Relaxed structures from a DFT study of these cases:
- an N vacancy with added H near the interface of Si3N4 on Si(001)
- an N vacancy near the interface of Si3N4 on Si(001)

They can include metastable forms and reference structures, such as a clean host or a free molecule. Learned potentials proposed many of the starting structures, and made any amorphous part.

A periodic cell (H19N71Si163, charge -1, net moment 1 μB), relaxed in r2SCAN:
253
Lattice="11.5491 0 0 0 11.5491 0 0.5542 0.4135 28.1478" pbc="T T T"
N 6.874 3.547 0.025
Si 6.57 8.955 0.032
N 11.413 5.051 0.116
N 6.542 10.643 0.081
H 0.175 5.982 0.364
N 4.154 0.224 0.538
N 4.058 3.896 0.463
Si 9.704 0.478 0.77
Si 9.927 4.59 0.997
Si 9.731 8.499 0.956
Si 2.495 3.451 1.152
Si 5.658 3.797 1.222
Si 2.547 11.525 1.214
Si 2.827 7.729 1.318
Si 5.643 11.42 1.383
Si 5.22 7.837 1.534
Si 9.966 2.384 2.208
Si 2.146 5.669 2.345
Si 9.782 6.426 2.379
Si 5.896 5.815 2.506
Si 9.645 10.232 2.47
Si 5.999 1.912 2.572
Si 2.168 9.644 2.558
Si 2.268 1.798 2.703
Si 5.724 9.688 2.909
Si 8.04 2.168 3.719
Si 0.199 6.065 3.7
Si 0.2 2.151 3.781
Si 7.883 6.065 3.769
Si 0.109 9.893 3.76
Si 3.979 5.782 3.89
Si 7.833 9.861 3.935
Si 4.149 1.935 4.048
Si 3.848 9.742 4.203
Si 0.191 4.114 5.106
Si 7.938 4.088 5.112
Si 0.18 7.936 5.143
Si 0.171 0.23 5.194
Si 7.902 0.277 5.221
Si 7.859 7.903 5.237
Si 4.054 3.932 5.3
Si 3.955 7.713 5.319
Si 4.012 0.125 5.486
Si 9.837 4.065 6.514
Si 9.817 7.869 6.55
Si 9.815 0.184 6.599
Si 2.07 4.035 6.565
Si 6.028 4.042 6.559
Si 2.029 7.854 6.62
Si 5.937 7.851 6.6
Si 2.021 0.205 6.687
Si 6.018 0.193 6.68
Si 9.822 2.156 7.912
Si 9.819 5.957 7.931
Si 9.809 9.777 7.948
Si 2.053 2.157 7.986
Si 5.986 2.155 7.976
Si 2.063 5.937 7.964
Si 5.975 5.941 7.958
Si 2.072 9.775 7.98
Si 5.975 9.767 7.975
Si 4.021 2.16 9.298
Si 7.921 2.159 9.314
Si 11.697 2.154 9.348
Si 11.716 5.939 9.338
Si 4.019 5.962 9.292
Si 7.896 5.958 9.312
Si 7.889 9.748 9.34
Si 4.023 9.781 9.312
Si 11.716 9.754 9.354
Si 4.026 0.193 10.603
Si 7.898 0.192 10.603
Si 11.72 0.182 10.633
Si 4.013 4.074 10.689
Si 7.891 4.073 10.716
Si 11.723 4.064 10.743
Si 7.876 7.829 10.744
Si 11.729 7.826 10.749
Si 4.021 7.853 10.707
Si 5.961 0.229 11.927
Si 2.109 0.214 11.962
Si 5.933 4.09 12.05
Si 9.801 11.683 11.974
Si 2.119 4.086 12.096
Si 9.805 4.076 12.095
Si 2.12 7.838 12.122
Si 5.926 7.834 12.108
Si 9.8 7.792 12.113
Si 5.892 2.131 13.319
Si 9.802 2.066 13.281
Si 2.088 9.863 13.331
Si 5.994 9.876 13.284
Si 2.144 2.112 13.359
Si 9.808 9.768 13.361
Si 2.142 5.938 13.601
Si 5.892 5.917 13.568
Si 9.809 5.924 13.597
Si 7.853 2.014 14.557
Si 11.725 2.043 14.606
Si 4.061 10.026 14.576
Si 7.88 9.743 14.692
Si 11.728 9.803 14.719
Si 4.028 2.201 14.788
Si 7.82 5.844 14.936
Si 11.767 5.941 14.994
Si 4.028 5.926 15.116
Si 4.15 8.215 15.967
Si 7.869 11.711 15.96
Si 11.661 11.747 16.035
Si 4.03 0.291 16.123
Si 7.837 3.74 16.104
Si 11.689 3.811 16.113
Si 7.805 7.867 16.162
Si 0.327 8.001 16.243
Si 3.976 3.805 16.572
H 9.643 9.822 17.145
Si 9.71 0.693 17.315
Si 9.767 3.151 17.299
Si 9.784 8.332 17.304
Si 2.021 0.276 17.403
Si 2.402 8.704 17.393
Si 6.031 11.67 17.404
Si 5.93 8.498 17.47
Si 6.129 3.182 17.657
Si 1.786 3.342 17.734
N 6.071 10.098 18.202
N 2.179 10.282 18.257
N 6.263 1.517 18.476
N 1.638 1.678 18.503
N 2.797 7.457 18.562
N 5.674 7.313 18.725
H 6.375 6.577 18.757
N 9.744 3.965 18.909
N 1.28 4.558 18.941
H 11.604 7.31 18.916
H 6.808 10.071 18.917
N 6.552 4.266 18.994
N 3.964 5.059 19.441
Si 4.195 6.792 19.399
Si 10.008 11.185 19.437
N 11.229 9.935 19.461
Si 1.379 7.431 19.553
Si 9.923 8.736 19.605
Si 8.149 4.039 19.698
Si 11.288 4.25 19.757
Si 1.352 10.221 19.803
Si 0.862 1.409 20.101
N 8.837 10.088 20.131
Si 6.356 1.617 20.242
Si 5.244 4.163 20.234
N 10.764 0.851 20.325
Si 2.405 4.963 20.258
H 10.15 1.613 20.593
N 1.726 8.809 20.57
N 4.931 2.531 20.727
N 7.705 2.625 20.675
N 0.506 2.965 20.705
N 1.717 6.411 20.823
H 4.109 9.836 20.842
N 1.784 11.614 20.821
N 9.37 7.758 20.959
H 6.257 8.506 21.02
N 8.337 5.055 21.099
N 10.911 5.092 21.247
N 4.191 7.146 21.172
N 6.045 0.409 21.457
Si 2.639 7.764 21.539
H 6.511 5.607 21.557
Si 8.442 9.193 21.576
N 5.723 4.978 21.685
Si 9.568 6.154 21.662
N 6.735 9.08 21.712
N 3.034 4.509 21.82
N 4.099 10.061 21.836
Si 8.217 3.597 22.022
Si 4.732 1.458 22.118
Si 11.172 3.541 22.05
Si 4.292 5.719 22.223
Si 5.787 10.412 22.234
Si 2.965 11.37 22.168
H 2.653 2.067 22.267
N 9.724 2.792 22.369
H 11.622 8.764 22.483
H 11.051 11.606 22.751
Si 2.347 3.366 22.855
N 11.34 7.978 23.057
N 2.45 8.063 23.133
N 9.019 9.545 23.213
N 0.696 3.259 23.291
N 9.292 6.424 23.404
N 7.952 3.813 23.738
N 8.211 0.933 23.827
N 5.307 1.905 23.756
Si 9.846 8.085 23.825
N 2.231 10.864 23.772
N 10.938 11.548 23.765
Si 9.071 2.417 23.907
N 4.235 5.957 23.933
Si 1.131 7.447 23.945
N 6.09 10.737 23.951
Si 9.263 11.089 24.148
N 1.368 5.813 24.164
H 4.458 7.87 24.27
Si 2.726 9.246 24.322
Si 6.555 0.823 24.381
N 3.052 3.56 24.372
Si 8.394 5.341 24.48
H 0.607 5.299 24.599
N 4.335 8.77 24.726
Si 0.868 11.555 24.71
Si 2.847 5.238 24.792
Si 11.93 2.769 24.87
N 7.046 6.311 24.879
Si 4.433 2.769 25.014
Si 5.515 5.616 25.019
N 10.23 2.51 25.093
N 1.439 8.465 25.325
Si 5.589 9.738 25.276
N 1.307 1.516 25.482
N 10.121 8.402 25.547
N 5.237 4.098 25.752
N 8.83 10.839 25.825
N 11.909 4.074 25.971
N 9.111 4.914 26.011
N 6.566 0.989 26.126
N 11.925 10.743 26.093
Si 11.686 9.069 26.24
N 3.913 1.733 26.291
Si 10.262 3.722 26.278
N 6.996 8.835 26.273
Si 8.839 9.231 26.341
Si 6.777 7.071 26.445
N 2.828 5.329 26.521
N 4.747 10.58 26.472
N 5.22 6.468 26.582
Si 2.305 1.732 26.921
H 4.038 10.035 26.946
Si 5.03 0.631 26.964
Si 7.995 11.94 26.99
Si 4.464 5.013 27.071
Si 1.413 4.578 27.191
H 10.154 3.254 27.653
Si 8.597 5.107 27.691
N 7.803 6.604 27.694
Si 11.995 11.11 27.781
N 9.013 1.329 27.877
N 2.065 3.179 27.942
H 2.993 8.32 28.035
N 11.604 9.294 27.997
N 2.034 11.899 27.969
H 7.766 2.992 28.106
H 8.402 7.337 28.064
N 8.855 9.021 28.051

A periodic cell (H19N71Si163, charge -1, net moment 1 μB), relaxed in r2SCAN:
253
Lattice="11.5491 0 0 0 11.5491 0 0.5542 0.4135 28.1478" pbc="T T T"
N 6.884 3.519 0.022
N 11.421 5.013 0.081
Si 6.581 8.941 0.06
N 6.564 10.63 0.127
H 0.118 5.98 0.26
N 4.058 3.942 0.476
N 4.166 0.203 0.585
Si 9.727 0.434 0.813
Si 9.948 4.531 0.971
Si 9.725 8.44 0.997
Si 2.498 3.456 1.149
Si 5.667 3.794 1.214
Si 2.554 11.511 1.248
Si 2.828 7.721 1.329
Si 5.657 11.404 1.426
Si 5.222 7.821 1.548
Si 9.986 2.355 2.218
Si 2.135 5.659 2.342
Si 9.776 6.362 2.375
Si 5.903 5.799 2.512
Si 9.639 10.19 2.494
Si 6.005 1.913 2.578
Si 2.17 9.629 2.581
Si 2.277 1.802 2.706
Si 5.729 9.664 2.935
Si 8.049 2.157 3.722
Si 0.194 6.049 3.7
Si 0.213 2.143 3.792
Si 7.885 6.041 3.776
Si 0.108 9.877 3.774
Si 3.976 5.769 3.884
Si 7.834 9.841 3.96
Si 4.156 1.93 4.053
Si 3.849 9.727 4.221
Si 0.192 4.106 5.111
Si 7.938 4.072 5.12
Si 0.175 7.919 5.145
Si 0.173 0.22 5.198
Si 7.902 0.268 5.226
Si 7.862 7.88 5.247
Si 4.053 3.926 5.301
Si 3.955 7.695 5.322
Si 4.013 0.119 5.489
Si 9.838 4.059 6.517
Si 9.816 0.18 6.601
Si 2.07 4.031 6.566
Si 6.026 4.033 6.56
Si 2.026 7.843 6.617
Si 5.936 7.837 6.601
Si 9.817 7.859 6.557
Si 2.021 0.199 6.688
Si 6.018 0.188 6.682
Si 9.819 2.152 7.912
Si 9.816 5.95 7.935
Si 9.808 9.772 7.947
Si 5.98 2.149 7.976
Si 2.048 2.152 7.983
Si 2.058 5.931 7.962
Si 5.97 5.931 7.958
Si 2.07 9.768 7.974
Si 5.974 9.759 7.97
Si 4.013 2.158 9.295
Si 7.915 2.158 9.309
Si 11.694 2.155 9.345
Si 11.713 5.939 9.336
Si 4.012 5.96 9.286
Si 7.89 5.955 9.308
Si 7.885 9.746 9.335
Si 4.021 9.778 9.305
Si 11.716 9.753 9.349
Si 4.019 0.19 10.596
Si 7.892 0.193 10.596
Si 11.718 0.183 10.626
Si 4.001 4.074 10.68
Si 7.881 4.072 10.709
Si 11.719 4.067 10.738
Si 7.868 7.826 10.736
Si 11.724 7.828 10.743
Si 4.013 7.851 10.698
Si 5.954 0.235 11.916
Si 2.105 0.216 11.957
Si 5.918 4.096 12.035
Si 9.797 11.687 11.96
Si 2.111 4.092 12.092
Si 9.797 4.084 12.081
Si 2.115 7.842 12.114
Si 5.916 7.836 12.095
Si 9.792 7.795 12.1
Si 5.881 2.141 13.306
Si 9.804 2.076 13.259
Si 9.789 9.772 13.344
Si 2.072 9.865 13.325
Si 5.977 9.88 13.265
Si 2.145 2.118 13.35
Si 2.136 5.948 13.595
Si 5.878 5.92 13.551
Si 9.799 5.93 13.583
Si 7.853 2.041 14.522
Si 11.724 2.043 14.588
Si 4.049 10.038 14.562
Si 7.857 9.758 14.67
Si 11.701 9.791 14.703
Si 4.026 2.216 14.787
Si 7.806 5.859 14.912
Si 11.755 5.937 14.981
Si 4.023 5.945 15.109
Si 7.836 11.742 15.914
Si 4.125 8.237 15.962
Si 11.628 11.739 16.003
Si 4.008 0.3 16.112
Si 7.872 3.761 16.074
Si 11.726 3.808 16.098
Si 7.762 7.884 16.133
Si 11.827 7.989 16.234
Si 4.003 3.833 16.566
H 9.583 9.796 17.151
Si 9.67 0.694 17.27
Si 9.805 3.166 17.277
Si 9.726 8.306 17.3
Si 1.983 0.255 17.365
Si 2.349 8.7 17.36
Si 6.017 11.742 17.383
Si 5.91 8.574 17.453
Si 6.173 3.253 17.635
Si 1.824 3.326 17.728
N 6.066 10.175 18.177
N 2.095 10.261 18.223
N 1.628 1.644 18.464
N 6.258 1.587 18.459
N 2.769 7.5 18.557
H 6.375 6.708 18.781
N 5.678 7.449 18.759
N 9.825 4.006 18.875
N 6.678 4.387 18.926
N 1.365 4.548 18.946
H 11.584 7.218 18.886
H 6.805 10.134 18.89
N 4.04 5.197 19.411
Si 4.19 6.927 19.411
N 11.11 9.885 19.411
Si 9.908 11.152 19.372
Si 1.348 7.388 19.535
Si 9.802 8.708 19.61
Si 8.241 4.081 19.662
Si 1.224 10.156 19.737
Si 11.356 4.255 19.755
Si 0.767 1.354 20.013
N 8.737 10.075 20.118
N 10.654 0.865 20.201
Si 6.37 1.741 20.221
Si 5.393 4.403 20.157
Si 2.502 4.98 20.241
H 10.036 1.655 20.354
N 7.816 2.631 20.606
N 0.521 2.908 20.618
N 1.606 8.778 20.568
N 5.089 2.812 20.657
N 1.733 6.386 20.808
N 1.573 11.52 20.765
H 3.966 10.544 20.879
N 9.287 7.763 20.995
H 6.115 8.825 20.973
N 8.43 5.039 21.087
N 4.153 7.27 21.185
N 10.988 5.054 21.285
N 5.884 0.672 21.529
Si 2.563 7.768 21.539
N 5.809 5.206 21.634
H 6.585 5.853 21.597
Si 8.329 9.24 21.604
Si 9.618 6.147 21.686
N 6.592 9.327 21.723
N 3.123 4.535 21.809
N 3.928 10.502 21.9
Si 11.305 3.442 22.023
Si 8.349 3.57 21.978
Si 4.802 2.009 22.184
Si 4.327 5.813 22.213
Si 5.654 10.668 22.311
Si 2.437 11.29 22.309
N 9.832 2.737 22.354
H 11.606 8.726 22.474
H 2.292 1.126 22.733
Si 2.73 3.163 22.778
H 11.031 11.541 22.822
N 11.312 7.955 23.06
N 2.409 8.062 23.14
N 0.962 3.074 23.156
N 8.957 9.527 23.239
N 9.3 6.407 23.415
H 0.873 5.109 23.537
N 8.04 3.788 23.688
Si 9.817 8.072 23.837
N 10.896 11.491 23.831
N 8.236 0.94 23.865
N 5.431 2.04 23.852
Si 9.156 2.393 23.885
N 4.266 5.95 23.934
Si 1.093 7.389 23.946
N 2.043 10.666 23.903
N 6.039 10.841 24.02
N 1.388 5.765 24.096
Si 9.229 11.065 24.19
H 4.487 7.887 24.267
N 3.117 3.528 24.401
Si 2.676 9.136 24.416
Si 6.597 0.891 24.459
Si 8.428 5.302 24.478
N 4.333 8.784 24.721
Si 0.543 2.751 24.792
Si 2.849 5.201 24.759
Si 0.792 11.491 24.816
N 7.082 6.278 24.901
N 10.367 2.514 25.006
Si 5.531 5.635 25.038
Si 4.495 2.803 25.12
Si 5.574 9.762 25.299
N 1.414 8.304 25.394
N 1.331 1.445 25.512
N 10.101 8.378 25.562
N 5.271 4.143 25.826
N 12.019 4.049 25.891
N 8.817 10.826 25.862
N 9.159 4.848 25.996
N 6.593 1.007 26.203
Si 10.382 3.704 26.211
N 11.894 10.656 26.18
N 3.945 1.723 26.339
N 7.006 8.831 26.285
Si 11.674 8.973 26.3
Si 8.833 9.216 26.367
N 2.842 5.36 26.492
Si 6.812 7.066 26.454
N 4.757 10.569 26.528
N 5.231 6.526 26.585
Si 2.318 1.699 26.945
Si 5.054 0.621 27.018
Si 8.017 11.928 27.043
Si 1.447 4.569 27.149
Si 4.466 5.082 27.091
H 4.103 10.006 27.056
H 10.299 3.223 27.59
Si 8.626 5.05 27.665
N 7.849 6.562 27.679
N 9.063 1.31 27.9
N 2.092 3.177 27.931
Si 12.01 11.036 27.854
H 3.006 8.327 28.045
N 2.045 11.868 28
H 7.77 2.962 28.122
H 8.424 7.285 28.096
N 8.86 8.997 28.076
N 11.623 9.197 28.062

A periodic cell (H19N71Si163, charge +2), relaxed in r2SCAN:
253
Lattice="11.5491 0 0 0 11.5491 0 0.5542 0.4135 28.1478" pbc="T T T"
N 6.82 3.543 0.002
N 11.366 5.01 0.094
Si 6.578 8.967 0.067
N 6.54 10.656 0.09
H 0.127 5.94 0.352
N 4.145 0.242 0.544
N 4.044 3.92 0.508
Si 9.711 0.446 0.768
Si 9.905 4.529 1.013
Si 9.73 8.457 0.966
Si 2.471 3.455 1.172
Si 2.538 11.517 1.23
Si 5.655 3.797 1.254
Si 2.815 7.728 1.319
Si 5.636 11.432 1.4
Si 5.212 7.834 1.543
Si 9.961 2.341 2.222
Si 2.123 5.672 2.35
Si 9.761 6.384 2.378
Si 5.891 5.817 2.523
Si 9.64 10.201 2.466
Si 5.996 1.911 2.592
Si 2.165 9.637 2.57
Si 2.252 1.789 2.71
Si 5.717 9.689 2.915
Si 8.037 2.15 3.736
Si 0.179 6.054 3.702
Si 0.191 2.139 3.796
Si 7.873 6.053 3.785
Si 0.102 9.887 3.763
Si 3.965 5.773 3.891
Si 7.828 9.852 3.938
Si 4.137 1.928 4.056
Si 3.842 9.736 4.213
Si 0.177 4.106 5.109
Si 7.928 4.076 5.118
Si 0.162 7.929 5.138
Si 0.161 0.218 5.201
Si 7.894 0.262 5.23
Si 7.85 7.896 5.241
Si 4.041 3.926 5.301
Si 3.946 7.705 5.317
Si 4.001 0.12 5.494
Si 9.825 4.058 6.518
Si 9.806 0.175 6.606
Si 2.057 4.03 6.562
Si 6.016 4.029 6.558
Si 2.016 7.848 6.61
Si 5.927 7.842 6.598
Si 9.805 7.864 6.552
Si 2.01 0.2 6.69
Si 6.009 0.184 6.684
Si 9.808 2.15 7.915
Si 9.808 5.951 7.932
Si 5.974 2.146 7.978
Si 2.035 2.153 7.984
Si 2.049 5.933 7.956
Si 5.964 5.932 7.954
Si 2.061 9.766 7.976
Si 5.965 9.756 7.975
Si 9.801 9.767 7.954
Si 4.005 2.155 9.291
Si 7.906 2.151 9.314
Si 11.682 2.151 9.346
Si 11.705 5.933 9.333
Si 4.005 5.958 9.281
Si 7.883 5.95 9.308
Si 7.878 9.74 9.339
Si 4.012 9.775 9.305
Si 11.71 9.745 9.353
Si 4.01 0.187 10.592
Si 7.886 0.185 10.599
Si 11.708 0.177 10.622
Si 3.996 4.071 10.676
Si 7.878 4.069 10.71
Si 11.708 4.061 10.737
Si 4.009 7.846 10.695
Si 7.867 7.82 10.736
Si 11.719 7.816 10.743
Si 5.944 0.223 11.916
Si 2.095 0.207 11.951
Si 5.913 4.087 12.037
Si 9.792 11.675 11.965
Si 2.105 4.081 12.087
Si 9.792 4.072 12.089
Si 2.111 7.831 12.114
Si 5.914 7.83 12.095
Si 9.79 7.785 12.106
Si 2.131 2.106 13.345
Si 5.879 2.127 13.304
Si 9.794 2.061 13.268
Si 2.07 9.857 13.319
Si 5.977 9.871 13.272
Si 9.796 9.761 13.35
Si 2.131 5.93 13.591
Si 5.88 5.915 13.553
Si 9.797 5.919 13.59
Si 7.842 2.012 14.533
Si 11.716 2.033 14.593
Si 4.042 10.02 14.557
Si 7.865 9.741 14.672
Si 11.711 9.789 14.709
Si 4.016 2.191 14.77
Si 7.806 5.845 14.917
Si 11.757 5.933 14.981
Si 4.019 5.927 15.097
Si 7.849 11.711 15.934
Si 4.128 8.217 15.957
Si 11.645 11.734 16.019
Si 4.015 0.281 16.105
Si 7.84 3.739 16.077
Si 11.684 3.804 16.098
Si 7.785 7.867 16.14
Si 11.854 7.988 16.239
Si 3.972 3.807 16.542
H 9.627 9.802 17.154
Si 9.688 0.678 17.29
Si 9.762 3.145 17.28
Si 9.759 8.31 17.295
Si 2.004 0.264 17.382
Si 5.918 8.514 17.445
Si 2.377 8.698 17.385
Si 6.015 11.674 17.38
Si 6.129 3.195 17.625
Si 1.79 3.335 17.712
N 6.062 10.109 18.189
N 2.152 10.277 18.257
N 6.245 1.528 18.457
N 1.634 1.668 18.48
N 2.785 7.464 18.571
H 6.382 6.603 18.739
N 5.675 7.333 18.709
N 9.746 3.973 18.894
N 1.296 4.558 18.936
H 11.58 7.267 18.932
H 6.821 10.078 18.881
N 6.571 4.286 18.967
N 3.978 5.092 19.45
Si 4.2 6.823 19.377
Si 9.968 11.155 19.401
N 11.188 9.904 19.459
Si 1.361 7.416 19.551
Si 9.878 8.707 19.599
Si 8.159 4.044 19.675
Si 11.292 4.252 19.731
Si 1.305 10.203 19.784
Si 0.819 1.395 20.044
N 8.798 10.066 20.125
Si 6.336 1.642 20.205
Si 5.277 4.214 20.186
Si 2.421 4.965 20.234
N 10.723 0.837 20.274
H 10.103 1.624 20.422
N 0.469 2.94 20.647
N 1.688 8.802 20.577
N 4.921 2.596 20.671
N 7.697 2.618 20.657
N 1.736 6.404 20.829
H 4.064 10.042 20.819
N 1.718 11.612 20.817
N 9.336 7.742 20.976
H 6.208 8.582 21.037
N 8.347 5.034 21.099
N 4.215 7.178 21.166
N 10.922 5.064 21.259
N 5.938 0.476 21.462
Si 2.653 7.778 21.505
H 6.554 5.58 21.584
Si 8.41 9.192 21.579
N 5.74 4.976 21.683
Si 9.57 6.135 21.668
N 6.689 9.147 21.738
N 3.048 4.492 21.824
N 4.033 10.166 21.834
Si 4.631 1.556 22.02
Si 11.151 3.469 21.995
Si 8.232 3.573 22
Si 4.335 5.759 22.209
Si 5.729 10.473 22.247
Si 2.82 11.389 22.188
N 9.711 2.756 22.377
H 11.611 8.597 22.378
H 11.047 11.576 22.763
N 11.326 7.873 23.032
Si 2.089 4.06 23.109
N 2.458 8.02 23.112
N 0.709 3.135 23.224
N 9.016 9.516 23.218
N 9.284 6.378 23.413
H 6.032 2.88 23.532
N 7.915 3.773 23.729
N 8.206 0.911 23.828
N 5.399 2.084 23.754
Si 9.836 8.047 23.824
N 2.182 10.817 23.779
N 10.923 11.537 23.776
Si 9.071 2.392 23.912
N 4.305 5.987 23.943
Si 1.14 7.362 23.877
N 5.995 10.8 23.972
N 1.499 5.65 24.054
H 4.48 7.885 24.24
Si 9.265 11.056 24.156
Si 2.698 9.193 24.321
Si 6.595 0.796 24.437
N 3.013 3.641 24.445
Si 8.404 5.308 24.497
H 0.79 5.202 24.705
N 4.322 8.772 24.71
Si 0.844 11.513 24.729
Si 11.931 2.718 24.85
Si 3.006 5.321 24.941
N 7.084 6.297 24.925
N 10.239 2.505 25.086
Si 4.355 2.819 25.097
Si 5.555 5.645 25.068
N 1.415 8.314 25.302
Si 5.565 9.735 25.3
N 1.289 1.476 25.492
N 10.11 8.375 25.54
N 5.171 4.146 25.799
N 8.83 10.834 25.828
N 11.947 4.104 25.881
N 9.11 4.865 26.026
N 6.565 0.997 26.149
N 11.974 10.649 26.091
Si 11.685 8.98 26.245
N 3.894 1.679 26.251
Si 10.301 3.717 26.277
N 6.998 8.845 26.261
Si 8.837 9.224 26.348
Si 6.813 7.094 26.48
N 4.734 10.562 26.504
N 2.814 5.443 26.619
N 5.241 6.509 26.607
Si 2.283 1.693 26.932
Si 5.029 0.611 26.988
H 4.068 10.007 27.026
Si 8.011 11.938 27.014
Si 1.4 4.567 27.192
Si 4.466 5.093 27.16
H 10.334 3.231 27.649
Si 8.582 5.075 27.708
N 7.838 6.597 27.709
Si 11.999 11.045 27.784
N 9.039 1.344 27.862
N 2.085 3.171 27.899
H 2.996 8.33 28.032
N 11.606 9.227 27.996
N 2.03 11.869 27.975
H 7.71 2.988 28.091
H 8.419 7.315 28.127
N 8.855 9.026 28.054
